{"compound": "ZnGa2SiAs4", "space_group": "I-42m", "system": "(211) surface", "method": "r²SCAN", "surface energy [J/m²]": 0.82}
{"compound": "Zn12Cu3Mg2Sr2", "space_group": "R-3m", "system": "(0001) facet", "method": "r²SCAN", "surface energy [J/m²]": 0.93}